We ran DFT (r2SCAN) on ZnTe:Sb (F-43m, [Sb] = 1.1×10²¹ cm⁻³, 6.25% of the Te sublattice) (neutral impurity centers of point symmetry -43m, periodically repeated, lattice vectors from the r2SCAN+rVV10 pristine crystal) (remark: not checked against measurements) and found that its mean nearest-neighbor distance of Sb is 2.570 Å, its displacement of Sb from the lattice site is 0.00 Å and its mean nearest-neighbor distance of the replaced atom in the undoped host is 2.633 Å.